Task: estimate the linear response in PBEsol result for CaCuH3 (Pm-3m).
Answer: electron-phonon mass enhancement parameter λ 0.18

Q: What does linear response in r2SCAN give for BaIr2BP (P4/nmm)?
A: The electron-phonon mass enhancement parameter λ is 0.64.

Task: estimate the linear response in PBEsol result for Li2PdSi (F-43m).
Answer: electron-phonon mass enhancement parameter λ 0.43

Task: estimate the linear response in PBEsol result for SrPt3P (P4mm, no. 99).
Answer: electron-phonon mass enhancement parameter λ 0.87